{"compound": "GaN (P63mc) with Ge on 2.08% of the N sites (9.2×10²⁰ cm⁻³)", "system": "periodic array of neutral dopants, at the undoped r2SCAN lattice, no spin-orbit coupling", "method": "r²SCAN", "remark": "not checked against measurements", "net magnetic moment per dopant [μ_B]": 1, "magnetisation projected onto the Ge atom [μ_B]": 0.25, "contribution of Ge's neighbours to the magnetic moment [μ_B]": 0.15}
{"compound": "gas-phase dissociative electron attachment e⁻ + AlMe(SiH3) → Al(SiH3) + CH3⁻", "method": "B2GP-PLYP-D3(BJ)//ωB97X-D3(BJ)", "remark": "not checked against measurements", "thermodynamic threshold (T = 0 K) [eV]": 2.10}
{"compound": "second intermediate in the aqueous cleavage of the Ti-N bond of Ti(OH)3-NH2 (a cluster model of the oxidised surface of a nitride of Ti) by H3PO4", "system": "3 further explicit waters, etchant at 1 mol/L, a path on which the metal first binds the new group; at this point: with the bond whole and a new group other than water on the metal", "method": "ωB97M-V/SMD//B3LYP-D4", "Ti–N(leaving group) Wiberg bond index": 0.42, "IAO charge on the central Ti atom [e]": 1.46, "partial charge on the leaving nitrogen from intrinsic atomic orbital analysis [e]": -0.77}
{"compound": "non-crystalline In–Ga–Zn oxide with [In]:[Ga]:[Zn] = 3:1:1", "system": "O atom (bonded to 1 In and 3 Zn; to 1 In and 2 Zn without the defect; 2.64 Å from the defect) at interstitial H (charge -1; as H on metal; nearest metals Zn at 1.7 Å, In at 1.9 Å, Zn at 2.5 Å, Ga at 3.0 Å and In at 3.1 Å)", "method": "r²SCAN", "remark": "not checked against measurements; a learned potential made the glass; usually not the lowest form at this charge; without the cell's charged background, about 0.2 eV higher per unit of positive charge; with the core hole its sign may differ", "initial-state oxygen 1s core-electron binding energy minus its mean value in the film without defects [eV]": -0.55, "initial-state oxygen 1s core-electron binding energy minus that of the same atom without the defect [eV]": -0.26}